With PBE+rVV10L, we obtain for Sb substituting for Te (site 3 of 4) in 1T'-MoTe₂ (1/16 substitution) (remark: doubtful: it includes the strain energy of another functional's geometry) a substitutional energy of 0.7 eV.
Calculations on Ag substituting for Ni in Ni (Fm-3m) (1 in 27) with DFT-PBE yield a substitutional energy of 1.2 eV.
Calculations on Zn substituting for Ga (site 2 of 2) in ordered Ga₀.₄Al₀.₆As (Cm, no. 8) (1/6 substitution) with DFT-PBEsol (remark: doubtful) yield a substitutional energy of 0.8 eV.
With DFT (r2SCAN), we obtain for Al substituting for Ge (next to 4 Ge) in ordered Si₀.₁₂₅Ge₀.₈₇₅ (P4̄3m, no. 215) (1/56 substitution) (remark: doubtful: it includes the strain energy of another functional's geometry) a substitutional energy of 0.1 eV.
Calculations on Sr substituting for K (site 4 of 4) in K₆Cl₅Br (P2/m, no. 10) (1/12 substitution) with PET-OMAD-S (machine-learned potential) yield a substitutional energy of -0.6 eV.
Calculations on Al substituting for W in Mo₂WS₅Se (P3m1, no. 156) (1/4 substitution) with PBE+D3(BJ) yield a substitutional energy of 2.8 eV.
Calculations on Pd substituting for Cu in CoCuAl (F4̄3m, no. 216) (1/8 substitution) with DFT-PBEsol yield a substitutional energy of -0.5 eV.
Calculations on As substituting for Sn in ordered Sn₀.₁₂₅Ge₀.₈₇₅ (Cm, no. 8) (1/4 substitution) with optB86b-vdW (remark: doubtful: it includes the strain energy of another functional's geometry) yield a substitutional energy of 0.2 eV.
With r²SCAN+D3(BJ)-ATM, we obtain for Bi substituting for Sn (site 3 of 3) in HfSn3S8 (Cm) (1 in 6) (remark: doubtful: it includes the strain energy of another functional's geometry) a substitutional energy of 1.5 eV.
Calculations on Ni substituting for Cu in BaCu2As2 (I4/mmm) (1 in 10) with DFT (LDA) (remark: doubtful: it includes the strain energy of another functional's geometry) yield a substitutional energy of -0.4 eV.
With MACE-MPA-0 (machine-learned potential), we obtain for O substituting for N (site 2 of 2) in Nb₄CN₂ (I4̄m2, no. 119) (1/10 substitution) a substitutional energy of -0.8 eV.
Calculations on Au substituting for Pd in Ag4PdCuSn2 (Pm) (1 in 4) with DFT-PBEsol yield a substitutional energy of 0.5 eV.
With r²SCAN+rVV10, we obtain for Bi substituting for Ge in ThGeSe (I4/mmm, no. 139) (1/10 substitution) a substitutional energy of 0.3 eV.
Calculations on As substituting for Se in rock salt CaSe (Fm3̄m, no. 225) (1/16 substitution) with SevenNet-0 (machine-learned potential) yield a substitutional energy of 2.3 eV.
With optB88-vdW, we obtain for Fe substituting for Nb in D0a NbNi₃ (1/8 substitution) (remark: doubtful: it includes the strain energy of another functional's geometry) a substitutional energy of 1.4 eV.
With PBE+D3, we obtain for Sb substituting for Te (site 2 of 5) in In₇Te₁₀ (R32, no. 155) (1/20 substitution) (remark: doubtful: it includes the strain energy of another functional's geometry) a substitutional energy of 0.9 eV.
With SevenNet-0 (machine-learned potential), we obtain for P substituting for Si in 2H-SiC (P63mc) (1 in 18) a substitutional energy of 1.0 eV.
Calculations on Se substituting for S (site 2 of 3) in wurtz-stannite Li₂CdSnS₄ (1/16 substitution) with PBE+D3 (remark: doubtful: it includes the strain energy of another functional's geometry) yield a substitutional energy of 0.3 eV.
Calculations on Te substituting for Br in Cs₃Rb₃Cl₃IBr₂ (Cmm2, no. 35) (1/6 substitution) with DFT-PBEsol yield a substitutional energy of 3.1 eV.
With MACE-MPA-0 (machine-learned potential), we obtain for Al substituting for Ni (site 2 of 2) in IrPtNi₂Si₄ (Pm, no. 6) (1/8 substitution) a substitutional energy of 1.1 eV.
Calculations on I substituting for Cl in H6AlO4Cl (C2/c) (1 in 4) with PBE+D3(BJ) (remark: doubtful: it includes the strain energy of another functional's geometry) yield a substitutional energy of 1.0 eV.
With DFT (LDA), we obtain for Br substituting for S (site 3 of 6) in ordered Hg₀.₅Zn₀.₅S (Cm, no. 8) (1/18 substitution) (remark: doubtful: it includes the strain energy of another functional's geometry) a substitutional energy of 0.7 eV.
With DFT-PBEsol, we obtain for Al substituting for Si (site 2 of 2) in alpha-Si3N4 (P31c) (1 in 12) a substitutional energy of 1.6 eV.
With DFT-PBEsol, we obtain for Cl substituting for N (next to 6 Mo) in ordered W₀.₂₅Mo₀.₇₅N (P6̄m2, no. 187) (1/16 substitution) (remark: doubtful: it includes the strain energy of another functional's geometry) a substitutional energy of 4.8 eV.